Relaxed structures from a DFT study of Ni substituting for Al at the coincidence interface of Al-terminated θ-CuAl2(001) with O-terminated α-quartz SiO2(0001)

They can include metastable forms and reference structures, such as a clean host or a free molecule. Learned potentials proposed many of the starting structures, and made any amorphous part.

A slab (Al59Cu30NiO60Si25, net moment 1.7 μB), relaxed in r2SCAN with the first 33 atoms held:
175
Lattice="6.0007 6.0007 0 -12.0015 6.0007 0 0 0 34.44" pbc="T T F"
Si 0.973 8.276 14.96
Si -8.948 5.575 15.169
Si -3.844 6.82 15.224
Si -0.735 3.488 15.343
Si -7.188 10.127 15.366
O -0.461 8.734 15.455
O -10.153 6.341 15.935
O -2.442 6.659 16.078
O 3.544 3.689 16.25
O -8.274 4.513 16.232
O -5.091 6.608 16.162
O 2.003 7.923 16.155
O 0.512 3.317 16.334
O -2.027 3.926 16.295
Al -1.923 8.589 16.326
O -5.868 10.186 16.315
Al -11.251 5.637 17.222
Cu -9.641 8.009 17.177
Al -3.192 2.905 17.411
Al -2.028 5.475 17.397
Cu 2.129 6.307 17.576
Al 0.736 4.32 17.81
Al -5.433 6.169 17.845
Al 3.356 4.197 17.956
Al -7.807 4.883 18.028
Cu -5.854 8.768 18.124
Cu 0.384 1.928 18.578
Cu -5.693 3.621 18.627
Al 4.371 6.695 18.581
Al -0.073 6.829 18.58
Al -7.758 7.617 18.769
Cu -3.624 4.786 19.001
Al -4.044 9.908 18.999
O -8.61 7.803 6.537
O -3.502 9.715 6.5
O -0.249 0.686 6.575
O -3.267 3.976 6.569
O 1.538 5.707 6.672
O -10.896 6.518 7.414
O -6.267 7.831 7.607
O -2.168 4.127 7.742
O 2.666 5.835 7.817
Si -4.075 9.254 7.904
Si -7.908 7.769 7.986
Si -3.749 4.032 8.112
O -5.752 9.103 8.077
Si -0.337 0.58 8.186
Si 1.139 5.425 8.214
O -3.46 7.805 8.329
O -4.453 5.331 8.738
O -4.341 2.749 8.843
O 0.855 3.967 8.79
O -8.238 6.421 8.813
O 5.199 5.306 8.989
O -8.24 8.999 8.993
O -0.685 1.848 9.099
O 0.289 6.518 9.054
O -3.82 10.295 9.145
Si -3.896 6.705 9.4
Si -0.03 3.115 9.836
Si -7.515 10.153 9.837
Si -8.953 5.438 9.857
Si 0.896 7.782 9.876
O -2.596 6.332 10.292
O -1.212 4.04 10.402
O -5.058 7.265 10.376
O -0.262 8.588 10.65
O 3.324 4.898 10.69
O -7.795 4.749 10.751
O -9.933 6.254 10.874
O 1.949 7.185 10.942
O -6.46 9.52 10.896
O 0.881 2.594 11.071
Si -1.938 5.21 11.224
Si -5.687 8.238 11.476
Si -6.907 3.725 11.588
Si 2.693 5.965 11.696
Si -10.466 7.374 11.902
O -3.103 4.443 12.048
O -0.881 5.973 12.18
O -5.737 4.554 12.346
O -6.723 7.332 12.34
O -4.511 8.784 12.451
O 1.608 5.116 12.573
O 3.806 6.694 12.605
O -1.877 9.014 12.704
O -9.252 7.947 12.829
O 0.416 0.741 12.904
Si -4.312 4.619 13.085
Si 0.268 5.689 13.272
Si -3.317 9.238 13.384
Si -7.78 7.762 13.474
Si -1.005 0.797 13.672
O -4.026 6.045 13.836
O -9.487 4.76 13.883
O 0.761 7.034 13.977
O -7.144 9.104 14.12
O -4.252 3.468 14.194
O -0.401 4.701 14.352
O -1.113 2.176 14.515
O -7.861 6.65 14.662
O 4.766 5.63 14.764
O -3.393 8.397 14.839
Cu -1.887 8.47 18.865
Cu -9.751 6.34 19.176
Cu -1.023 4.256 19.517
Cu -4.091 7.402 19.538
Cu 2.04 7.702 19.579
Cu -7.024 10.358 19.71
Al -2.118 6.305 20.617
Al 0.974 5.422 20.737
Al -0.145 2.288 20.912
Al -5.119 5.415 20.862
Al -6.017 8.342 20.854
Al -0.1 8.396 20.88
Al -3.093 3.51 21.034
Al 2.891 3.474 20.957
Al 3.925 6.296 21.083
Al -7.973 6.391 21.08
Al -2.878 9.228 21.109
Al -4.902 11.181 21.157
Cu -0.998 4.386 22.002
Cu -10.073 7.368 21.973
Cu 1.933 7.397 22.022
Cu -6.992 4.378 22.087
Cu -4.042 7.326 22.079
Cu -7.01 10.316 22.159
Al 1.021 3.377 23.242
Al -3.02 5.347 23.235
Al -0.061 6.388 23.217
Al -0.071 0.395 23.341
Al -1.972 2.31 23.255
Al -4.97 3.443 23.284
Al -9.08 5.309 23.341
Al 2.9 5.262 23.341
Al -6.083 6.418 23.31
Al -8.038 8.304 23.314
Al -4.98 9.371 23.341
Al -1.953 8.26 23.386
Cu -1.009 4.355 24.417
Cu 1.971 7.354 24.411
Cu -7.029 4.347 24.5
Cu -10.047 7.349 24.529
Cu -4.031 7.34 24.481
Cu -7.027 10.322 24.566
Al -0.073 2.325 25.627
Al -3.062 3.405 25.562
Al -4.975 5.281 25.607
Al 1.017 5.287 25.595
Al 3.999 6.414 25.631
Al -0.112 8.233 25.596
Al -7.985 6.387 25.677
Al -6.059 8.275 25.686
Al -3.117 9.392 25.675
Al 2.952 3.35 25.782
Al -2.07 6.28 25.759
Al -5.027 11.346 25.785
Cu 1.944 7.336 26.831
Cu -7.072 4.308 26.916
Cu -1.029 4.335 26.89
Cu -4.01 7.328 26.941
Cu -10.035 7.358 27.076
Cu -7.038 10.358 27.059
Ni -3.436 4.906 27.473
Al -0.38 0.699 27.889
Al -5.08 3.292 27.942
Al 1.028 3.513 27.919
Al -9.113 5.221 27.941
Al 2.876 5.364 27.929
Al -0.02 6.339 27.94
Al -7.688 8.01 27.923
Al -1.894 8.194 27.89
Al -4.932 9.363 27.962
Al -2.303 2.61 28.074
Al -5.758 6.085 28.102

A slab (Al59Cu30NiO60Si25, net moment 1.7 μB), relaxed in r2SCAN with the first 33 atoms held:
175
Lattice="6.0007 6.0007 0 -12.0015 6.0007 0 0 0 34.44" pbc="T T F"
Si 0.973 8.276 14.96
Si -8.948 5.575 15.169
Si -3.844 6.82 15.224
Si -0.735 3.488 15.343
Si -7.188 10.127 15.366
O -0.461 8.734 15.455
O -10.153 6.341 15.935
O -2.442 6.659 16.078
O 3.544 3.689 16.25
O -8.274 4.513 16.232
O -5.091 6.608 16.162
O 2.003 7.923 16.155
O 0.512 3.317 16.334
O -2.027 3.926 16.295
Al -1.923 8.589 16.326
O -5.868 10.186 16.315
Al -11.251 5.637 17.222
Cu -9.641 8.009 17.177
Al -3.192 2.905 17.411
Al -2.028 5.475 17.397
Cu 2.129 6.307 17.576
Al 0.736 4.32 17.81
Al -5.433 6.169 17.845
Al 3.356 4.197 17.956
Al -7.807 4.883 18.028
Cu -5.854 8.768 18.124
Cu 0.384 1.928 18.578
Cu -5.693 3.621 18.627
Al 4.371 6.695 18.581
Al -0.073 6.829 18.58
Al -7.758 7.617 18.769
Cu -3.624 4.786 19.001
Al -4.044 9.908 18.999
O -8.611 7.802 6.536
O -3.503 9.716 6.5
O -0.249 0.684 6.576
O -3.264 3.974 6.569
O 1.544 5.705 6.675
O -10.896 6.516 7.415
O -6.268 7.832 7.605
O -2.167 4.127 7.744
O 2.669 5.834 7.822
Si -4.076 9.255 7.904
Si -7.909 7.769 7.985
Si -3.747 4.032 8.112
O -5.753 9.103 8.078
Si -0.337 0.58 8.186
Si 1.14 5.425 8.216
O -3.46 7.806 8.329
O -4.452 5.332 8.736
O -4.34 2.75 8.844
O 0.855 3.967 8.791
O -8.237 6.421 8.813
O 5.199 5.306 8.99
O -8.241 9 8.993
O -0.685 1.848 9.099
O 0.289 6.518 9.053
O -3.821 10.296 9.144
Si -3.896 6.705 9.399
Si -0.03 3.114 9.836
Si -7.515 10.152 9.838
Si -8.952 5.439 9.856
Si 0.896 7.782 9.876
O -2.595 6.332 10.291
O -1.213 4.04 10.403
O -5.057 7.264 10.376
O -7.795 4.749 10.75
O 3.325 4.897 10.692
O -0.261 8.588 10.651
O -9.932 6.254 10.874
O 1.949 7.183 10.941
O -6.459 9.519 10.896
O 0.88 2.593 11.072
Si -1.938 5.209 11.224
Si -5.687 8.237 11.476
Si -6.908 3.725 11.588
Si 2.693 5.964 11.697
Si -10.466 7.374 11.903
O -3.104 4.443 12.047
O -0.882 5.972 12.18
O -5.738 4.554 12.347
O -6.724 7.332 12.339
O -4.511 8.784 12.452
O 1.607 5.116 12.574
O 3.805 6.693 12.606
O -1.877 9.014 12.703
O -9.252 7.948 12.83
O 0.415 0.74 12.904
Si -4.312 4.619 13.085
Si 0.268 5.689 13.272
Si -3.317 9.238 13.384
Si -7.78 7.762 13.474
Si -1.005 0.797 13.672
O -4.026 6.045 13.836
O -9.486 4.76 13.883
O 0.761 7.034 13.976
O -7.144 9.104 14.12
O -4.252 3.468 14.194
O -0.402 4.702 14.353
O -1.113 2.177 14.514
O -7.861 6.65 14.662
O 4.766 5.63 14.764
O -3.393 8.397 14.839
Cu -1.885 8.473 18.865
Cu -9.753 6.346 19.182
Cu -1.033 4.271 19.522
Cu -4.083 7.396 19.536
Cu 2.043 7.703 19.581
Cu -7.026 10.354 19.693
Al -2.117 6.311 20.639
Al 0.94 5.43 20.764
Al -6.014 8.33 20.842
Al -0.188 2.291 20.908
Al 2.857 3.495 20.92
Al -5.135 5.421 20.851
Al -0.105 8.392 20.875
Al -3.107 3.511 21.044
Al 3.906 6.3 21.073
Al -7.961 6.364 21.059
Al -2.887 9.213 21.111
Al -4.9 11.159 21.145
Cu -10.081 7.365 21.907
Cu -1.025 4.394 22.033
Cu 1.913 7.395 22.029
Cu -6.997 4.365 22.087
Cu -4.042 7.31 22.098
Cu -7.02 10.307 22.107
Al 0.997 3.374 23.224
Al -0.091 6.396 23.245
Al -8.042 8.284 23.235
Al -0.098 0.396 23.275
Al -1.993 2.32 23.268
Al -4.987 3.44 23.29
Al -9.081 5.285 23.318
Al -3.042 5.333 23.286
Al 2.875 5.254 23.311
Al -6.078 6.4 23.315
Al -4.973 9.35 23.329
Al -1.988 8.28 23.398
Cu -10.063 7.326 24.441
Cu 1.968 7.332 24.42
Cu -1.03 4.349 24.476
Cu -7.05 4.363 24.513
Cu -4.05 7.315 24.529
Cu -7.035 10.302 24.478
Al -0.074 2.288 25.626
Al -3.104 3.37 25.612
Al 2.903 3.359 25.635
Al 1.01 5.279 25.614
Al 4.037 6.373 25.595
Al -0.079 8.288 25.573
Al -4.96 11.238 25.63
Al -5.009 5.265 25.666
Al -8.013 6.41 25.664
Al -6.072 8.277 25.679
Al -2.022 6.339 25.755
Al -3.016 9.277 25.829
Cu 1.997 7.312 26.847
Cu -10.053 7.341 26.942
Cu -7.036 10.33 26.911
Cu -1.086 4.294 26.968
Cu -7.052 4.414 26.958
Cu -4.005 7.253 27.033
Ni -1.548 8.05 27.437
Al -0.093 0.363 27.892
Al -1.972 2.198 27.88
Al 1.056 3.47 27.878
Al -3.38 4.95 27.901
Al -9.176 5.222 27.905
Al 2.916 5.293 27.879
Al -0.021 6.33 27.937
Al -6.139 6.464 27.932
Al -7.995 8.304 27.923
Al -4.995 9.358 27.954
Al -5.308 3.085 28.085

A slab (Al60Cu30O60Si25, net moment 1.7 μB), relaxed in r2SCAN with the first 33 atoms held:
175
Lattice="6.0007 6.0007 0 -12.0015 6.0007 0 0 0 34.44" pbc="T T F"
Si 0.973 8.276 14.96
Si -8.948 5.575 15.169
Si -3.844 6.82 15.224
Si -0.735 3.488 15.343
Si -7.188 10.127 15.366
O -0.461 8.734 15.455
O -10.153 6.341 15.935
O -2.442 6.659 16.078
O 3.544 3.689 16.25
O -8.274 4.513 16.232
O -5.091 6.608 16.162
O 2.003 7.923 16.155
O 0.512 3.317 16.334
O -2.027 3.926 16.295
Al -1.923 8.589 16.326
O -5.868 10.186 16.315
Al -11.251 5.637 17.222
Cu -9.641 8.009 17.177
Al -3.192 2.905 17.411
Al -2.028 5.475 17.397
Cu 2.129 6.307 17.576
Al 0.736 4.32 17.81
Al -5.433 6.169 17.845
Al 3.356 4.197 17.956
Al -7.807 4.883 18.028
Cu -5.854 8.768 18.124
Cu 0.384 1.928 18.578
Cu -5.693 3.621 18.627
Al 4.371 6.695 18.581
Al -0.073 6.829 18.58
Al -7.758 7.617 18.769
Cu -3.624 4.786 19.001
Al -4.044 9.908 18.999
O -8.618 7.803 6.538
O -3.506 9.715 6.499
O -0.248 0.686 6.576
O -3.263 3.976 6.569
O 1.539 5.705 6.673
O -10.896 6.518 7.416
O -6.271 7.832 7.603
O -2.166 4.126 7.745
O 2.667 5.833 7.819
Si -4.078 9.253 7.904
Si -7.912 7.769 7.986
Si -3.747 4.031 8.112
O -5.755 9.102 8.078
Si -0.336 0.58 8.187
Si 1.139 5.423 8.215
O -3.462 7.804 8.327
O -4.452 5.329 8.739
O -4.341 2.747 8.841
O 0.855 3.966 8.79
O -8.24 6.421 8.814
O 5.2 5.305 8.99
O -8.242 9.001 8.993
O -0.687 1.848 9.1
O 0.289 6.516 9.055
O -3.821 10.293 9.145
Si -3.896 6.704 9.399
Si -0.03 3.114 9.836
Si -7.515 10.152 9.838
Si -8.954 5.437 9.857
Si 0.897 7.781 9.875
O -2.595 6.332 10.291
O -1.212 4.04 10.403
O -5.058 7.264 10.376
O -0.261 8.589 10.649
O -7.795 4.749 10.75
O 3.325 4.899 10.69
O -9.934 6.252 10.875
O 1.95 7.185 10.942
O -6.461 9.518 10.897
O 0.88 2.592 11.071
Si -1.937 5.21 11.224
Si -5.687 8.236 11.476
Si -6.907 3.725 11.587
Si 2.694 5.965 11.696
Si -10.466 7.373 11.903
O -3.103 4.444 12.047
O -0.882 5.973 12.18
O -5.737 4.554 12.345
O -6.722 7.331 12.341
O -4.51 8.784 12.451
O 1.608 5.117 12.572
O 3.806 6.693 12.606
O -1.876 9.014 12.703
O -9.251 7.947 12.828
O 0.416 0.74 12.906
Si -4.312 4.619 13.085
Si 0.268 5.689 13.271
Si -3.316 9.238 13.383
Si -7.779 7.762 13.474
Si -1.005 0.797 13.673
O -4.026 6.044 13.836
O -9.486 4.76 13.883
O 0.761 7.034 13.977
O -7.145 9.104 14.12
O -4.252 3.468 14.193
O -0.401 4.701 14.352
O -1.114 2.177 14.515
O -7.862 6.651 14.663
O 4.766 5.63 14.765
O -3.392 8.397 14.838
Cu -1.886 8.473 18.867
Cu -9.753 6.346 19.189
Cu -1.035 4.27 19.515
Cu -4.09 7.399 19.542
Cu 2.037 7.694 19.586
Cu -7.026 10.354 19.696
Al -2.117 6.317 20.628
Al 0.945 5.435 20.755
Al -6.022 8.334 20.85
Al -0.189 2.289 20.899
Al 2.868 3.499 20.921
Al -5.123 5.413 20.864
Al -0.109 8.397 20.877
Al -3.109 3.508 21.032
Al 3.901 6.301 21.072
Al -7.958 6.365 21.063
Al -2.882 9.223 21.11
Al -4.901 11.162 21.144
Cu -10.081 7.372 21.898
Cu -1.021 4.393 22.005
Cu 1.916 7.4 22.038
Cu -6.996 4.369 22.103
Cu -4.045 7.323 22.096
Cu -7.019 10.319 22.119
Al 1.009 3.383 23.193
Al -3.05 5.335 23.241
Al -0.075 6.394 23.222
Al -8.036 8.296 23.236
Al -0.096 0.411 23.265
Al -2.003 2.323 23.258
Al -4.989 3.435 23.293
Al -9.075 5.294 23.316
Al 2.88 5.278 23.32
Al -6.078 6.404 23.319
Al -4.988 9.365 23.325
Al -1.963 8.285 23.392
Cu -1.021 4.353 24.422
Cu -10.057 7.346 24.429
Cu 1.963 7.356 24.447
Cu -7.029 4.358 24.537
Cu -4.041 7.342 24.515
Cu -7.043 10.332 24.5
Al -0.088 2.297 25.599
Al -3.079 3.412 25.616
Al 2.896 3.376 25.639
Al 1.014 5.301 25.613
Al -1.97 6.384 25.637
Al 4.006 6.398 25.64
Al -4.985 5.298 25.698
Al -8.009 6.418 25.657
Al -6.101 8.302 25.691
Al -0.069 8.293 25.668
Al -3.095 9.406 25.708
Al -4.998 11.305 25.651
Cu -1.03 4.335 26.878
Cu 1.974 7.348 26.908
Cu -10.064 7.35 26.918
Cu -7.054 10.356 26.945
Cu -7.036 4.342 26.993
Cu -4.045 7.349 26.976
Al -0.13 0.43 27.884
Al -1.964 2.287 27.868
Al -4.91 3.432 27.892
Al 1.019 3.426 27.872
Al -9.132 5.288 27.909
Al -3.076 5.259 27.891
Al 2.853 5.265 27.873
Al -0.047 6.345 27.916
Al -6.182 6.479 27.895
Al -1.896 8.189 27.88
Al -8.029 8.311 27.921
Al -4.965 9.454 27.913

A slab (Al59Cu30NiO60Si25, net moment 1.7 μB), relaxed in r2SCAN with the first 33 atoms held:
175
Lattice="6.0007 6.0007 0 -12.0015 6.0007 0 0 0 34.44" pbc="T T F"
Si 0.973 8.276 14.96
Si -8.948 5.575 15.169
Si -3.844 6.82 15.224
Si -0.735 3.488 15.343
Si -7.188 10.127 15.366
O -0.461 8.734 15.455
O -10.153 6.341 15.935
O -2.442 6.659 16.078
O 3.544 3.689 16.25
O -8.274 4.513 16.232
O -5.091 6.608 16.162
O 2.003 7.923 16.155
O 0.512 3.317 16.334
O -2.027 3.926 16.295
Al -1.923 8.589 16.326
O -5.868 10.186 16.315
Al -11.251 5.637 17.222
Cu -9.641 8.009 17.177
Al -3.192 2.905 17.411
Al -2.028 5.475 17.397
Cu 2.129 6.307 17.576
Al 0.736 4.32 17.81
Al -5.433 6.169 17.845
Al 3.356 4.197 17.956
Al -7.807 4.883 18.028
Cu -5.854 8.768 18.124
Cu 0.384 1.928 18.578
Cu -5.693 3.621 18.627
Al 4.371 6.695 18.581
Al -0.073 6.829 18.58
Al -7.758 7.617 18.769
Cu -3.624 4.786 19.001
Al -4.044 9.908 18.999
O -8.612 7.803 6.537
O -3.505 9.715 6.499
O -0.249 0.683 6.576
O -3.264 3.974 6.57
O 1.545 5.705 6.676
O -10.896 6.516 7.415
O -6.269 7.831 7.605
O -2.166 4.126 7.745
O 2.67 5.833 7.824
Si -4.076 9.254 7.904
Si -7.91 7.769 7.986
Si -3.747 4.032 8.113
O -5.753 9.102 8.08
Si -0.337 0.579 8.187
Si 1.141 5.424 8.216
O -3.46 7.805 8.329
O -4.452 5.331 8.737
O -4.341 2.749 8.844
O 0.855 3.966 8.791
O -8.238 6.421 8.813
O 5.199 5.305 8.99
O -8.241 8.999 8.994
O -0.685 1.847 9.099
O 0.289 6.517 9.054
O -3.821 10.295 9.145
Si -3.896 6.704 9.399
Si -0.03 3.114 9.837
Si -7.515 10.152 9.839
Si -8.953 5.438 9.857
Si 0.896 7.781 9.876
O -2.595 6.331 10.291
O -1.213 4.039 10.403
O -5.057 7.264 10.376
O 3.325 4.897 10.692
O -0.261 8.588 10.65
O -7.795 4.748 10.75
O -9.932 6.253 10.875
O 1.949 7.183 10.942
O -6.459 9.518 10.897
O 0.88 2.592 11.072
Si -1.938 5.209 11.224
Si -5.687 8.236 11.476
Si -6.907 3.725 11.588
Si 2.694 5.964 11.697
Si -10.466 7.373 11.903
O -3.103 4.443 12.048
O -0.881 5.972 12.179
O -5.738 4.554 12.346
O -6.723 7.331 12.34
O -4.51 8.783 12.453
O 1.608 5.116 12.574
O 3.806 6.694 12.605
O -1.876 9.014 12.704
O -9.252 7.947 12.829
O 0.416 0.739 12.905
Si -4.312 4.619 13.085
Si 0.268 5.689 13.272
Si -3.317 9.238 13.384
Si -7.78 7.762 13.475
Si -1.005 0.797 13.673
O -4.025 6.045 13.836
O -9.486 4.76 13.883
O 0.761 7.035 13.976
O -7.145 9.104 14.12
O -4.252 3.469 14.194
O -0.402 4.702 14.353
O -1.113 2.177 14.514
O -7.861 6.65 14.663
O 4.765 5.63 14.765
O -3.392 8.397 14.839
Cu -1.885 8.471 18.87
Cu -9.758 6.351 19.202
Cu -1.038 4.273 19.51
Cu -4.096 7.401 19.528
Cu 2.033 7.695 19.588
Cu -7.02 10.364 19.69
Al -2.129 6.314 20.612
Al -5.137 5.414 20.844
Al 0.928 5.455 20.767
Al -6.022 8.347 20.85
Al -0.212 2.301 20.896
Al 2.856 3.517 20.904
Al -0.111 8.401 20.875
Al -3.107 3.505 21.034
Al 3.882 6.316 21.071
Al -7.97 6.378 21.082
Al -2.874 9.198 21.112
Al -4.874 11.142 21.164
Cu -10.103 7.383 21.874
Cu -1.028 4.416 22.01
Cu -6.995 4.371 22.084
Cu -4.055 7.312 22.073
Cu 1.894 7.406 22.056
Cu -7.016 10.332 22.103
Al 0.996 3.4 23.189
Al -3.057 5.345 23.236
Al -8.058 8.317 23.21
Al -0.115 0.426 23.255
Al -2.022 2.34 23.282
Al -5.002 3.443 23.302
Al 2.855 5.296 23.326
Al -6.108 6.422 23.298
Al -0.141 6.459 23.252
Al -4.954 9.363 23.349
Al -9.071 5.244 23.356
Al -2.073 8.395 23.516
Cu -1.029 4.377 24.432
Cu -10.073 7.357 24.385
Cu -7.009 4.405 24.525
Cu -4.096 7.318 24.488
Cu 1.938 7.372 24.473
Cu -7.071 10.358 24.464
Ni -3.25 9.541 25.499
Al -0.097 2.307 25.579
Al -3.066 3.411 25.642
Al 2.875 3.383 25.592
Al -8.045 6.418 25.611
Al -2.019 6.429 25.593
Al 3.988 6.407 25.636
Al -6.115 8.338 25.629
Al -4.947 11.248 25.582
Al -4.976 5.294 25.667
Al 0.99 5.327 25.663
Al -0.104 8.35 25.653
Cu -6.988 4.431 26.944
Cu -1.023 4.364 26.909
Cu -10.069 7.331 26.861
Cu -4.14 7.32 26.9
Cu -7.055 10.358 26.893
Cu 1.942 7.353 26.964
Al -2.176 8.462 27.634
Al -9.12 5.219 27.791
Al -6.29 6.591 27.849
Al -0.288 6.576 27.826
Al -4.937 9.434 27.802
Al -0.065 0.36 27.86
Al -1.901 2.238 27.853
Al 1.026 3.381 27.87
Al -4.883 3.499 27.882
Al 2.861 5.235 27.867
Al -3.048 5.343 27.903
Al -8.147 8.421 27.966

A slab (Al59Cu30NiO60Si25, net moment 1.7 μB), relaxed in r2SCAN with the first 33 atoms held:
175
Lattice="6.0007 6.0007 0 -12.0015 6.0007 0 0 0 34.44" pbc="T T F"
Si 0.973 8.276 14.96
Si -8.948 5.575 15.169
Si -3.844 6.82 15.224
Si -0.735 3.488 15.343
Si -7.188 10.127 15.366
O -0.461 8.734 15.455
O -10.153 6.341 15.935
O -2.442 6.659 16.078
O 3.544 3.689 16.25
O -8.274 4.513 16.232
O -5.091 6.608 16.162
O 2.003 7.923 16.155
O 0.512 3.317 16.334
O -2.027 3.926 16.295
Al -1.923 8.589 16.326
O -5.868 10.186 16.315
Al -11.251 5.637 17.222
Cu -9.641 8.009 17.177
Al -3.192 2.905 17.411
Al -2.028 5.475 17.397
Cu 2.129 6.307 17.576
Al 0.736 4.32 17.81
Al -5.433 6.169 17.845
Al 3.356 4.197 17.956
Al -7.807 4.883 18.028
Cu -5.854 8.768 18.124
Cu 0.384 1.928 18.578
Cu -5.693 3.621 18.627
Al 4.371 6.695 18.581
Al -0.073 6.829 18.58
Al -7.758 7.617 18.769
Cu -3.624 4.786 19.001
Al -4.044 9.908 18.999
O -8.609 7.803 6.536
O -3.502 9.715 6.5
O -0.248 0.686 6.575
O -3.267 3.976 6.569
O 1.534 5.706 6.67
O -10.896 6.517 7.415
O -6.267 7.83 7.607
O -2.168 4.127 7.743
O 2.664 5.834 7.813
Si -4.075 9.254 7.904
Si -7.908 7.768 7.986
Si -3.749 4.032 8.112
O -5.752 9.102 8.077
Si -0.336 0.58 8.186
Si 1.137 5.425 8.213
O -3.46 7.805 8.329
O -4.453 5.331 8.739
O -4.342 2.749 8.843
O 0.855 3.967 8.79
O -8.239 6.42 8.813
O 5.197 5.305 8.988
O -8.24 8.999 8.993
O -0.685 1.848 9.099
O 0.288 6.517 9.054
O -3.821 10.294 9.145
Si -3.896 6.705 9.4
Si -0.029 3.114 9.836
Si -7.515 10.152 9.837
Si -8.953 5.437 9.857
Si 0.896 7.782 9.876
O -2.596 6.331 10.291
O -1.212 4.04 10.403
O -5.057 7.265 10.376
O 3.324 4.898 10.69
O -0.262 8.588 10.65
O -7.794 4.749 10.75
O -9.932 6.253 10.875
O 1.949 7.184 10.942
O -6.46 9.519 10.896
O 0.881 2.593 11.071
Si -1.938 5.209 11.224
Si -5.687 8.237 11.476
Si -6.907 3.725 11.588
Si 2.693 5.965 11.696
Si -10.466 7.373 11.902
O -3.103 4.443 12.048
O -0.882 5.973 12.18
O -5.737 4.554 12.346
O -6.723 7.332 12.34
O -4.511 8.784 12.452
O 1.608 5.116 12.573
O 3.806 6.693 12.605
O -1.877 9.014 12.703
O -9.252 7.947 12.829
O 0.415 0.741 12.904
Si -4.311 4.619 13.085
Si 0.268 5.689 13.272
Si -3.317 9.238 13.384
Si -7.78 7.762 13.475
Si -1.005 0.797 13.672
O -4.025 6.045 13.836
O -9.486 4.76 13.883
O 0.761 7.034 13.977
O -7.145 9.104 14.12
O -4.252 3.468 14.194
O -0.401 4.702 14.352
O -1.113 2.176 14.515
O -7.861 6.651 14.663
O 4.765 5.63 14.764
O -3.393 8.397 14.839
Cu -1.882 8.474 18.86
Cu -9.752 6.352 19.203
Cu -1.036 4.23 19.515
Cu -4.069 7.393 19.524
Cu 2.042 7.694 19.583
Cu -7.019 10.342 19.694
Al -2.109 6.291 20.627
Al 0.959 5.409 20.732
Al -5.137 5.42 20.85
Al -5.997 8.323 20.836
Al -0.172 2.249 20.908
Al 2.889 3.474 20.942
Al -0.1 8.361 20.894
Al -3.134 3.512 21.045
Al 3.925 6.273 21.078
Al -7.923 6.361 21.075
Al -2.885 9.208 21.103
Al -4.901 11.152 21.147
Cu -10.052 7.347 21.916
Cu -1.018 4.358 21.991
Cu 1.938 7.381 22.024
Cu -6.989 4.343 22.078
Cu -4.032 7.301 22.069
Cu -7.007 10.284 22.128
Al 1.033 3.349 23.204
Al -0.046 6.351 23.199
Al -0.068 0.371 23.293
Al -1.981 2.281 23.252
Al -4.987 3.437 23.323
Al 2.905 5.239 23.327
Al -9.058 5.267 23.312
Al -3.081 5.307 23.265
Al -7.963 8.224 23.269
Al -4.971 9.335 23.313
Al -5.981 6.288 23.421
Al -1.925 8.24 23.359
Cu -0.992 4.309 24.385
Cu 1.99 7.313 24.415
Cu -7.038 4.294 24.518
Cu -10.021 7.314 24.455
Cu -3.981 7.34 24.478
Cu -7.02 10.287 24.518
Ni -4.815 5.137 25.48
Al -0.063 2.265 25.592
Al -3.124 3.442 25.552
Al 1.03 5.27 25.579
Al -7.968 6.342 25.633
Al -1.964 6.318 25.581
Al 4.025 6.37 25.627
Al -6.04 8.226 25.638
Al -0.031 8.262 25.611
Al 2.931 3.33 25.698
Al -3.093 9.383 25.668
Al -4.996 11.289 25.679
Cu -1.03 4.306 26.827
Cu -7.075 4.223 26.935
Cu -3.939 7.348 26.895
Cu 1.98 7.34 26.861
Cu -10.02 7.325 26.974
Cu -7.05 10.307 26.98
Al -5.899 6.187 27.619
Al -4.926 3.469 27.778
Al -3.099 5.255 27.802
Al -1.778 8.047 27.834
Al -7.787 8.071 27.844
Al -0.18 0.471 27.868
Al -2.03 2.338 27.855
Al 1 3.417 27.87
Al -9.129 5.212 27.894
Al 2.846 5.271 27.862
Al -4.961 9.365 27.9
Al 0.073 6.197 27.98
